First-principles data

Compound & Symmetry & System & Method & Result \\
\hline
Cs2InGaSe4 & C2/m & - & r²SCAN+rVV10 & first-step mass loss due to Se release 6.2 % \\
tripotassium vanadate & Pmn2₁ & - & HSE06 hybrid DFT & calculated bandgap energy 5.36 eV \\
K2 Li4 Te3 & I4/mmm & - & r2SCAN meta-GGA & shear modulus of elasticity 15 GPa; elastic modulus (E) 37 GPa \\
half-Heusler ErNiSb & F4̄3m & - & r²SCAN+rVV10 & energy release (−ΔE) on reactive uptake of N₂ 3.55 eV per molecule \\
Br5 F1 Tl2 V2 & P1̄ & - & r²SCAN+U+rVV10 & maximum local magnetic moment 2.52 μ_B; saturation magnetization 0.00 T; energy of the lowest non-ferromagnetic order relative to the ferromagnetic state -84 meV per magnetic atom \\
Be2 Ir1 & I4/mmm & - & DFT (PBE) & net spin moment 0.00 μB per atom \\
F4 K1 Ni1 & Cmcm & - & r²SCAN+U & maximum local magnetic moment 0.88 μ_B; saturation magnetization 0.00 T; energy of the lowest non-ferromagnetic order relative to the ferromagnetic state -14.1 meV per magnetic atom \\
C1 Co3 In1 & Pm3̄m & - & DFT (PBE) & maximum local magnetic moment 0.31 μ_B; saturation magnetization 0.00 T; absolute value of the spin polarization at E_F 0.0 %; energy of the lowest non-ferromagnetic order relative to the ferromagnetic state -3 meV per magnetic atom \\
Ba6 O17 V2 W2 & R3̄m & - & r2SCAN meta-GGA & volume 15.4 A^3/atom \\
Cs1 O1 Rb1 & F4̄3m & compare: mixture & LDA against the same mixture & E(compound) − E(competing-phase mixture) in DFT-LDA 39 meV atom⁻¹ \\
PbFCl-type CaBrF & P4/nmm & - & rev-vdW-DF2 & calculated band gap of the free-standing monolayer 5.26 eV \\
C₆H₈O₄Se₂ & P1̄ & - & r²SCAN+rVV10 & density 2.24 g/cm^3; ΔE vs. competing phases 209 meV atom⁻¹; cohesive energy (E_coh) 4.52 eV per atom \\